Calculated properties

Q: What does B3LYP-D4/C-PCM with no outer waters give for [Zn(C₆H₅O₃)(H₂O)₄]⁺ in aqueous solution (octahedral, singlet, ligand bound by 1 carbonyl O and 1 phenolic O; ligand, in any protonation state: maltolate)?
A: The bond length from Zn to the ligand's phenolic O is 2.029 Å, the bond length from Zn to the ligand's carbonyl O is 2.094 Å, the shortest zinc–water bond length is 2.129 Å and the longest Zn–OH2 bond length is 2.195 Å.

Task: estimate the B3LYP-D4/C-PCM with no outer waters result for [Zn(C₆H₅O₂)(H₂O)₄]⁺ in aqueous solution (octahedral, singlet, ligand bound by 1 phenolic O and 1 phenolic OH, protonated at coordinated phenolic O; ligand, in any protonation state: catecholate).
Answer: bond length from Zn to the ligand's phenolic O 1.984 Å, bond length from Zn to the ligand's phenolic OH 2.207 Å, shortest zinc–water bond length 2.110 Å and longest Zn–OH2 bond length 2.178 Å